Simulation summary

Compound	Symmetry	lab value	Functional	Remark	Result
orthorhombic Ce2Cl5F2	No. 65	-	DFT-HSE06	-	calculated direct band gap 0.26 eV
orthorhombic Sr3BiP	No. 62	-	r2SCAN+rVV10	-	calculated direct band gap 1.09 eV; calculated E_g^SOC 0.85 eV
triclinic CoMoO3(SeO3)·H2O	No. 2	-	DFT-HSE06	-	calculated direct band gap 3.39 eV
orthorhombic Sr2ZnInO5	No. 36	-	DFT-HSE06	-	calculated direct band gap 1.70 eV
monoclinic Li3RhO4	No. 12	-	DFT-r2SCAN	-	calculated direct band gap 0.91 eV
luzonite-type InGa3P4	No. 215	-	DFT-HSE06	-	calculated direct band gap 2.05 eV; calculated E_g^SOC 2.02 eV
monoclinic Na3AcBi2Se6	No. 12	-	DFT-HSE06	-	calculated direct band gap 2.82 eV; calculated E_g^SOC 1.94 eV; calculated min. direct gap (incl. SOC) 2.13 eV
monoclinic CaICl	No. 12	-	DFT-HSE06	-	calculated direct band gap 5.27 eV; calculated E_g^SOC 4.99 eV; calculated min. direct gap (incl. SOC) 5.11 eV
orthorhombic HfTiO4	No. 65	HfTiO4 (orthorhombic, Pbcn): optical gap 3.42 eV (nanostructure, nanocrystalline sputtered film, allowed indirect transition, optical transmission)	GW (G0W0@r2SCAN)	-	calculated direct band gap 4.06 eV; Z factor at the valence band edge 0.74; QP renormalization factor Z_CBM 0.74; calculated E_g^SOC 3.96 eV; calculated min. direct gap (incl. SOC) 4.06 eV
monoclinic NiSnF4	No. 5	-	DFT-HSE06	-	calculated direct band gap 4.08 eV; calculated E_g^SOC 4.04 eV
CdBeSe2	Pmc21	-	DFT-HSE06	-	calculated direct band gap 2.49 eV; calculated E_g^SOC 2.44 eV
monoclinic CaNiF5	No. 15	-	DFT-HSE06	-	calculated direct band gap 3.64 eV
Ca6NiN5	P63/mcm	-	DFT-HSE06	-	calculated direct band gap 1.49 eV
FrAg3S2	P-3m1	-	DFT-HSE06	-	calculated direct band gap 3.26 eV; calculated E_g^SOC 2.87 eV; calculated min. direct gap (incl. SOC) 3.23 eV
monoclinic Rb3KF6	No. 12	-	DFT-HSE06	-	calculated direct band gap 2.96 eV
monoclinic Si2HI	No. 4	-	r2SCAN+rVV10	-	calculated direct band gap 1.34 eV; calculated E_g^SOC 1.30 eV
C14H12O10Pb2S2	P21/c	-	DFT-HSE06	-	calculated direct band gap 3.92 eV; calculated E_g^SOC 3.83 eV; calculated min. direct gap (incl. SOC) 3.90 eV
monoclinic Na3YbBr6	No. 5	-	DFT-HSE06	-	calculated direct band gap 2.65 eV
monoclinic AgSbSe2	No. 15	AgSbSe2 (Fm-3m): band gap 0.58 eV (298 K)	DFT-r2SCAN	-	calculated direct band gap 0.20 eV; calculated E_g^SOC 0.15 eV
CsEr6CI12	R-3	-	DFT-HSE06	4f levels left out	calculated direct band gap 0.94 eV; calculated E_g^SOC 0.91 eV
orthorhombic (SOF3)(AsF6)	No. 62	-	DFT-HSE06	-	calculated direct band gap 7.35 eV; calculated E_g^SOC 7.33 eV
orthorhombic C6H2K2N2O4	No. 62	-	DFT-HSE06	-	calculated direct band gap 3.83 eV; calculated E_g^SOC 3.83 eV
triclinic C12H8MnN6O5	No. 2	-	DFT-HSE06	-	calculated direct band gap 3.18 eV
orthorhombic Ca7TiN6	No. 72	-	DFT-HSE06	-	calculated direct band gap 2.51 eV; calculated E_g^SOC 2.19 eV